Calculated properties

ordered CdS0.375Se0.5Te0.125 [P4/mmm, no. 123] by r2SCAN meta-GGA → formation energy per atom -0.6 eV atom⁻¹
Ca2AgHgAs2 [P-6m2, no. 187], in the unit cell of Ca2AgAuAs2 by AM05 → average DOS within approximately ±0.2 eV of the Fermi level 0.499 states/eV per atom
Ba2HfNbO6 [Fm-3m, no. 225], (111) plane strained biaxially by +2% by PET-OMAD-S (machine-learned potential) → strain-induced change in total energy 10.02 meV/atom, mean biaxial stress (tension positive) 5.642 GPa
Nb2Cu [P63/mmc, no. 194], at 5 gigapascals by r2SCAN meta-GGA → unit-cell edge length a 4.464 Å, c-axis length 5.401 Å, D_calc 8.883 g/cc, average nearest-neighbour interatomic distance 2.619 Å, shortest Cu nearest-neighbour distance 2.578 Å, first-shell Cu bond distance (max.) 2.910 Å
VNi7 [Fm-3m, no. 225], (001) plane strained biaxially by +3% by MEAM (force field) → cell volume per atom 12 Å^3/atom
KMgCuTe2 [P2/c] by PBEsol+D3(BJ) (remark: doubtful: it includes the strain energy of another functional's geometry) → formation energy per atom -0.5 eV atom⁻¹
HfTiSi4 [F222], -2.4% biaxial strain in the (001) plane by MACE-MPA-0 (machine-learned potential) → strain-induced change in total energy 18.74 meV/atom, mean biaxial stress (tension positive) -8.468 GPa
HgCdSTe [R3m], -1% biaxial strain in the (0001) plane by PET-OMat-S (machine-learned potential) → minimum optical phonon frequency ω_min at the Γ point (imaginary modes negative) 15.25 cm⁻¹
IF5 [Cmc21], at 3 GPa by G0W0+BSE → binding energy of the lowest zero-momentum exciton 2.137 eV, optical gap (lowest bright exciton) 6.061 eV, n_BSE(589 nm) 1.590
SrZnS2O8 [P-3, no. 147] by DFT (PBEsol) → theoretical Eg^dir 5.468 eV
C12H12N2S2 [P-1, no. 2], at 3 gigapascals by r²SCAN+D3(BJ) → theoretical band-gap energy 2.3 eV
TiO2 [P63/mmc], at 6 GPa by DFT (PBEsol) → minimum optical phonon frequency ω_min at the Γ point (imaginary modes negative) -133.0 cm⁻¹, relative permittivity εr (electronic contribution, averaged over directions) 3.168, static refractive index n(0) averaged over directions 1.780, Δn (ne − no) 0.007 [measured: TiO2 (anatase, I41/amd) at ambient pressure: refractive index = 2.6 (at 589 nm, single listed index); TiO2 (rutile, P42/mnm) at ambient pressure: electronic permittivity = 7.37 (weighted mean over directions), size of the birefringence = 0.287 (mean value)]